The (001) surface of Ca2Sn in Pnma (14.4 Å film) was studied in PBE+D3(BJ), where its electron work function equals 3.20 eV.
Within MACE-MPA-0 (machine-learned potential), a neutral Pd vacancy (V_Pd) in AuPd in R-3m (supercell size: 32 atoms, chemical potential limit: Au-rich) is found to have a defect formation enthalpy ΔHf of 0.98 eV.
AlGa3P2As2 in Fmm2 was studied in PBE, where its enthalpy of mixing ΔH_mix from the P-4m2 end members Al2PAs and Ga2PAs equals 2.525 meV per atom.
Substitutional As on the Se site (As_Se) in 2H-WSe2 in P63/mmc (sublattice concentration 1/16) was studied in rVV10, where its lattice parameter along the a axis equals 3.363 angstrom, its cell length c equals 13.04 angstrom, its mean distance between the dopant and its 3 nearest neighbours equals 2.563 angstrom and its volumetric strain based on volume per atom equals -0.476 %.
Within optB88-vdW, Cd2SnF6(100) in I4/mmm (4.0 Å thick layer) (remark: doubtful: it includes the strain energy of another functional's geometry) is found to have a surface formation energy of 0.50 J/m2.
NiCoSi4(100) in P4/nmm (5.6 Å thick layer) was studied in PBEsol, where its electronic density of states near the Fermi level (within about 0.2 eV) equals 0.483 states/eV per atom.
A neutral In vacancy in Y2ScInN4 in C2/m (32-atom cell, from the pure elements) was studied in r2SCAN (remark: doubtful: it includes the strain energy of another functional's geometry), where its defect formation enthalpy ΔHf equals 5.62 eV.
NbScC2(10-10) in R-3m (3.7 Å thick layer) was studied in PBEsol, where its E_vac − E_CBM equals 3.44 eV.
Within PBEsol, ZnMg3SO3 in Amm2 is found to have a highest Γ-point phonon frequency of the simulation cell of 470.2 cm⁻¹.
Within r2SCAN, C substituting for N (site 6 of 8) in SiGe5N8 in Cc (1 in 16) is found to have a total magnetization of the cell of 1 μB and a maximum site-projected spin moment of 0.474 μB.
Within PBEsol, substitutional P on the B site (P_B) (10-fold site) in Ni2Fe2B3 in C2/c (P doping level: 16.7%) is found to have a lattice parameter along the a axis of 6.449 angstrom, a b of 4.819 angstrom, a cell length c of 7.957 angstrom, a mean distance between the dopant and its 10 nearest neighbours of 2.258 angstrom and a volumetric strain based on volume per atom of 4.837 %.
A thin film exposing the (100) face of Ag3Ni2 (approx. thickness 8 Å, Mg instead of the outermost Ag) was studied in PBE, where its electron work function equals 3.38 eV.
Within LDA, a neutral Co-on-Ni antisite defect (Co_Ni) in NiCo2Si6 in P-3m1 (36-site supercell, all Δμ = 0 relative to the elemental phases) (remark: doubtful: it includes the strain energy of another functional's geometry) is found to have a defect formation enthalpy ΔHf of -0.30 eV.
A neutral Zn vacancy (V_Zn) in ZnBeO2 in I-42d (supercell of 32 atoms) was studied in PBEsol+D3, where its total magnetization of the cell equals 1.999 μB and its maximum site-projected spin moment equals 0.279 μB.
Sb substituting for Se in hexagonal FeSe in P63/mmc (1 in 16) was studied in PBE, where its lattice parameter along the a axis equals 3.848 angstrom, its cell length c equals 5.017 angstrom, its mean distance between the dopant and its 6 nearest neighbours equals 2.640 angstrom and its volumetric strain based on volume per atom equals 1.177 %.
A thin film exposing the (0001) face of TaSi2 (approx. thickness 9 Å, Al instead of the outermost Si) was studied in LDA, where its electron work function equals 4.12 eV.
SnPbCs2I5Cl in Pmmm was studied in TPSS (remark: doubtful: it includes the strain energy of another functional's geometry), where its enthalpy of mixing ΔH_mix from the P4/mmm end members Cs2PbSnCl6 and Cs2PbSnI6 equals 30.68 meV per atom.
Within PBE, Sn2Pb3S5(010) in C2/m (6.3 Å thick layer) is found to have a mean NN distance of 2.691 angstrom, a slab thickness between the outermost nuclei of 4.826 angstrom and a closest atom–atom distance of 2.593 angstrom.
C15 CaIr2 in Fd-3m was studied in PBEsol, where its lattice parameter along the a axis equals 7.485 angstrom. In the lab, CaIr2 (Fd-3m) shows a = 7.545 Å (C15).
Within LDA, an ultrathin sheet of MgSiTe3 in R3m (1-layer) (remark: doubtful: it includes the strain energy of another functional's geometry) is found to have a formation enthalpy of -0.13 eV/atom.
Within PBEsol+D3, AgCs2SbCl6 double perovskite in Fm-3m is found to have an electron effective mass m* of 0.35 m₀.
Na4HF3 in Pm-3m was studied in PBEsol, where its density ρ equals 2.463 g/cm3, its mean NN distance equals 2.329 angstrom, its lattice parameter along the a axis equals 4.658 angstrom, its F–neighbour distance averaged over the 6 closest atoms equals 2.329 angstrom and its H–neighbour distance averaged over the 6 closest atoms equals 2.329 angstrom.
β-Ga2O3(100) (12.1 Å thick layer) was studied in PBEsol, where its IP equals 7.09 eV.
Within PBE, β-MoGe2(110) (9.4 Å thick layer) is found to have an electronic density of states near the Fermi level (within about 0.2 eV) of 0.663 states/eV per atom.
Within r2SCAN, C(10-11) in R-3 (H-passivated thin film, t = 10.2 Å) is found to have an IP of 4.10 eV.
Within r2SCAN, Lu3GaO6 in R-3 is found to have a bulk modulus K of 173 GPa.
The (010) surface of GaAl2Sb3 in Imm2 (19.6 Å film) was studied in SevenNet-0+D3(BJ) (machine-learned potential), where its surface formation energy equals 0.69 J/m2.
Substitutional Ni on the Rh site (Ni_Rh) in RhLi4H4 in I4/m (sublattice concentration 1/4) was studied in PBEsol, where its lattice parameter along the a axis equals 6.178 angstrom, its cell length c equals 4.015 angstrom, its mean distance between the dopant and its 4 nearest neighbours equals 1.641 angstrom and its volumetric strain based on volume per atom equals -1.607 %.
Zn2GaScIn2O8 in Pm was studied in PBEsol, where its electron effective mass m* equals 0.24 m₀.
Mo2W3Si10(001) in Fmmm (11.3 Å thick layer) was studied in r2SCAN, where its electron work function equals 4.15 eV.
Within RPBE, a thin film exposing the (10-10) face of NbTa2N3 (film thickness ~14 Å, plane indexed on the ordered lattice, P replacing the outermost N atoms) is found to have an electron work function of 4.79 eV.
A neutral Y vacancy in YSi2 in P6/mmm (24-atom cell, Y-rich) was studied in PET-MAD-S 1.6 (machine-learned potential), where its defect formation enthalpy ΔHf equals 3.16 eV.